compound; space group; system; theory; result
tetragonal Al17 Pd8 Si4; I41/a, tetragonal; -; r2SCAN; "Bader partial charge averaged over Pd sites -3.05 e; Bader partial charge averaged over Al sites 1.56 e; Bader partial charge averaged over Si sites -0.53 e"
KAsOF4; P21/c; -; r2SCAN; B0 18 GPa
Mg2ScNb3N6; C2/m; -; r2SCAN; worst-axis ρ0λ 24.6 ×10⁻¹⁶ Ω m²
FeTa2F12; P-1; -; r2SCAN+U+rVV10; "shear modulus 14.9 GPa; modulus of elasticity 36.8 GPa; ν 0.24; density 5.36 g/cc; bulk modulus under hydrostatic loading 23.0 GPa; universal elastic anisotropy index 0.82"
tetragonal F4 K1 Rb1 Zn1; I4mm, tetragonal; -; r2SCAN; energy separation ΔE to the next valence band 0.13 eV
rhombohedral Co2 Fe1 Rh1 Se6; R3, rhombohedral; -; r2SCAN; "electric field gradient (EFG) Vzz at iron nuclei 9.00 ×10²¹ V/m²; η of the EFG at Fe 0.00; electric field gradient (EFG) Vzz at rhodium nuclei 0.55 ×10²¹ V/m²; η of the EFG at Rh 0.00"
Mg30CoNbO32; P4/mmm; -; HSE06; calculated Eg 1.69 eV
cubic Al2 Fe1 Ti1; F-43m, cubic; -; r2SCAN; B0 110 GPa
orthorhombic Co1 Mg14 Ni1 O16; Pmmm, orthorhombic; -; r2SCAN; "site-averaged Ni spin moment (incl. induced contributions) 1.87 μB; site-averaged Co spin moment (incl. induced contributions) 2.89 μB"
monoclinic Ga1 Sr2 Zn2; C2/c, monoclinic; -; r2SCAN; "electric field gradient (EFG) Vzz at strontium nuclei 4.45 ×10²¹ V/m²; η of the EFG at Sr 0.45; absolute value of the nuclear quadrupole coupling constant of strontium 32.8 MHz; highest ν_NQR(Sr) 5.37 MHz; electric field gradient (EFG) Vzz at zinc nuclei 3.17 ×10²¹ V/m²; η of the EFG at Zn 0.75"
monoclinic O7 Si2 Sn1 Zr1; C2, monoclinic; 119Sn Mössbauer spectroscopy; r2SCAN; "Sn isomer shift relative to CaSnO3 or SnO2 4.23 mm/s; quadrupole splitting (QS) at the Sn site -1.30 mm/s; electric field gradient (EFG) Vzz at tin nuclei 14.8 ×10²¹ V/m²; η of the EFG at Sn 0.62"
Cs2PbGeBr6; Fm-3m; -; r2SCAN+rVV10; "formation energy relative to the convex hull 22 meV atom⁻¹; cohesive energy 3.10 eV/atom; density 4.64 g/cc; DFT+SOC formation energy -1.315 eV/atom"
monoclinic barium bismuth oxide; C2/m, monoclinic; -; r2SCAN; "average volume of barium atoms by Bader partitioning 23.9 Å³; average volume of bismuth atoms by Bader partitioning 14.5 Å³; average volume of oxygen atoms by Bader partitioning 14.8 Å³"
Tl2HgSnSe4; I-42m; -; r2SCAN+rVV10; B0 31 GPa
monoclinic Ca1 F8 Li2 Np1; C2, monoclinic; -; r2SCAN+U; "formation energy relative to the convex hull 0.0 meV atom⁻¹; density 4.97 g/cc"
monoclinic Cr2 Mn1 S1 Se3; Cm, monoclinic; -; r2SCAN; formation energy per atom -0.92 eV/atom